When ordered Cs0.4Na0.6H in #12 is calculated with r2SCAN+SOC (remark: doubtful), the hole effective mass m_h* harmonically averaged over directions is 1.599 m_0. We ran r2SCAN+D3(BJ) on Al2SSe2 in #12 and found that its hole effective mass m_h* harmonically averaged over directions is 1.020 m_0 and its relative energy E_rel (reference: Imm2 structure) is 39.69 meV/atom. We ran r2SCAN+D3(BJ) on La2HfZrN2O4 in #5 and found that its hole effective mass m_h* harmonically averaged over directions is 1.239 m_0, its maximum phonon frequency at Γ (simulation cell) is 834.9 cm-1 and its mixing enthalpy with respect to I212121 LaHfNO2 and I212121 LaZrNO2 is 0.065 meV/atom. We ran MS0 on BeCd2Se3 in #156 and found that its hole effective mass m_h* harmonically averaged over directions is 0.353 m_0. We ran PBEsol on NaLaTe2 in #166 and found that its hole effective mass m_h* harmonically averaged over directions is 0.789 m_0, its Voigt–Reuss–Hill shear modulus is 16.13 GPa, its E_Hill is 40.82 GPa, its second-order elastic constant C11 is 59.40 GPa and its second-order elastic constant C12 is 18.14 GPa. We ran PBEsol on CsYIn2Br3Cl3 in P1 (remark: doubtful) and found that its hole effective mass m_h* harmonically averaged over directions is 1.249 m_0. We ran rVV10 on BiAsTa2O8 in #2 and found that its hole effective mass m_h* harmonically averaged over directions is 1.428 m_0. We ran r2SCAN on CsAuPbTe2 in #67 and found that its hole effective mass m_h* harmonically averaged over directions is 0.693 m_0.